{"compound": "BaMgS₂", "space_group": "Pnma", "method": "r²SCAN", "ΔEf [eV atom⁻¹]": -2.1}
{"compound": "Ta₄IrCo", "space_group": "P4/mcc", "system": "(101) slab, film thickness 9.8 Å", "method": "LDA", "remark": "doubtful: it includes the strain energy of another functional's geometry", "surface energy [J/m2]": 3.3}
{"compound": "LaThPt₄Si₄", "space_group": "C2/m", "system": "V_Si (q = 0) center (site 2 of 2), supercell of 30 atoms", "method": "r²SCAN", "mean radial shift ⟨Δr⟩ of the defect's first neighbours (negative if inward) [Å]": 0.021, "maximum host-atom displacement [Å]": 0.242}
{"compound": "RhSn₂", "space_group": "I4/mcm", "method": "PBEsol+DMFT", "maximum dynamically screened moment of a d shell in the paramagnetic state [Bohr magnetons]": 0.049, "largest instantaneous d-shell magnetic moment [Bohr magnetons]": 1.153, "quasiparticle mass enhancement 1/Z": 1.059}
{"compound": "Ba₄B₂N₄O", "space_group": "Cmce", "system": "Sr_Ba center (10-fold site), 1 in every 16 substituted", "method": "B3PW91", "calculated largest Eg near the Fermi energy [eV]": 4.281, "calculated energy gap between occupied and unoccupied states [eV]": 4.281}
{"compound": "SrPtGa", "space_group": "P6₃/mmc", "system": "Hg_Ga center, 1 in every 8 substituted", "method": "optB86b-vdW", "DOS within ~0.4 eV of EF [states/eV per atom]": 0.553}
{"compound": "Hf₂ZrVSe₈", "space_group": "P2/m", "system": "Ti_Hf center (site 1 of 2), 1 in every 4 substituted", "method": "PBEsol", "DOS within ~0.4 eV of EF [states/eV per atom]": 0.301, "spin polarisation in the vicinity of the Fermi level [%]": 53.11, "total spin moment per cell [Bohr magnetons]": 2.235, "maximum spin magnetic moment on a single atom [Bohr magnetons]": 1.597}
{"compound": "Cu3Au-type NbIr₃", "system": "Zn_Ir center, 1 in every 24 substituted", "method": "HISS", "DOS within ~0.4 eV of EF [states/eV per atom]": 0.247}
{"compound": "Ca3N2", "space_group": "P-3m1", "system": "(11-20) surface, 11.5 Å film", "method": "PET-MAD-S 1.6 (machine-learned potential)", "surface energy [J/m2]": 1.2}
{"compound": "Mg₂Ta₂O₇", "space_group": "P1̄", "method": "PBEsol", "remark": "without LO-TO splitting", "highest Γ-point phonon frequency [cm⁻¹]": 860}
{"compound": "K2NaFeO3", "space_group": "Cmme", "system": "F substituting for O (next to 1 Fe), 1 in 12", "method": "HSE06", "substitution energy [eV]": -1.3}
{"compound": "BiGaO₃", "space_group": "Pcca", "system": "Zr_Bi center, 1 in every 8 substituted", "method": "DD-r2SCANH", "remark": "doubtful", "calculated largest Eg near the Fermi energy [eV]": 1.757}